{"formula": "gas-phase conversion of SnClF3 to SnF4 via protonolysis by HF with release of HCl", "xc": "ωB97X-D3(BJ)", "Sn-Cl distance (reacting bond in the first reactant) [Å]": 2.25, "Sn-Cl Mayer bond order (reacting bond in the first reactant)": 1.09, "Hirshfeld charge on the Sn in the first reactant [e]": 0.86, "H-F distance (reacting bond in the second reactant) [Å]": 0.93, "H-F Mayer bond order (reacting bond in the second reactant)": 0.97}
{"formula": "gas-phase ligand-exchange reaction Sn(CH3)Cl + Al(CH3)3 → Sn(CH3)2 + Al(CH3)2Cl", "xc": "ωB97X-D3(BJ)", "Sn-Cl distance (reacting bond in the first reactant) [Å]": 2.37, "Sn-Cl Mayer bond order (reacting bond in the first reactant)": 0.95, "Hirshfeld charge on the Sn in the first reactant [e]": 0.42, "Al-C distance (reacting bond in the second reactant) [Å]": 1.96, "Al-C Mayer bond order (reacting bond in the second reactant)": 1.05, "Hirshfeld charge on the Al in the second reactant [e]": 0.59}
{"formula": "gas-phase ligand exchange Sn(N(CH3)2)4 + AlCl3 → Sn(N(CH3)2)3Cl + Al(N(CH3)2)Cl2", "xc": "ωB97X-D3(BJ)", "Sn-Cl distance (new bond in the first product) [Å]": 2.35, "Sn-Cl Mayer bond order (new bond in the first product)": 0.95, "Hirshfeld charge on the Sn in the first product [e]": 0.64, "Al-N distance (new bond in the second product) [Å]": 1.75, "Al-N Mayer bond order (new bond in the second product)": 1.25, "Hirshfeld charge on the Al in the second product [e]": 0.55}